When orthorhombic Pt2AgCu5 (Cmmm, no. 65) ((010) plane strained biaxially by +0.75%) is calculated with PBEsol, the volume is 13.0 Å³ per atom.
When ZnPbO2 (P4mm) (+1.6% uniaxial strain along [110]) is calculated with rev-vdW-DF2, the lattice constant a is 4.037 Å, the lattice constant c is 4.020 Å, the density is 7.720 g/cm³, the mean distance to the nearest neighbour is 2.129 Å, the shortest distance from Pb to its first shell of neighbours is 2.383 Å and the longest distance from Pb to its first shell of neighbours is 2.383 Å.
We ran PBEsol on cubic AgCu2Sn (F-43m, no. 216) (at 16 GPa) and found that its volume is 14.0 Å³ per atom.
When orthorhombic ordered Ba0.5Sr0.5Hf0.5Ti0.5O3 (Pmm2, no. 25) is calculated with PBE, the volume is 13.7 Å³ per atom.
We ran PBE on trigonal ordered Mg0.5Cd0.25Zn0.25O (P3m1, no. 156) ((11-20) plane strained biaxially by +3.6%) (remark: doubtful) and found that its mean electronic relative permittivity is 4.578 and its long-wavelength refractive index (mean over directions) is 2.140.
We ran LDA on B1 ScN (-1.6% uniaxial strain parallel to [110]) and found that its density of states within about 0.2 eV of the Fermi level is 0.036 states/eV per atom, its energy relative to the unstrained cell is 3.761 meV/atom and its uniaxial stress, positive in tension is -6.966 GPa.
We ran PBEsol+U on HfZrNb2O8 (Pm) and found that its density of states within about 0.4 eV of the Fermi level is 0.398 states/eV per atom.
When cubic ordered Cd0.5Zn0.5Al2O4 (F-43m, no. 216) is calculated with PBEsol (remark: doubtful: it includes the strain energy of another functional's geometry), the formation energy is -2.56 eV per atom.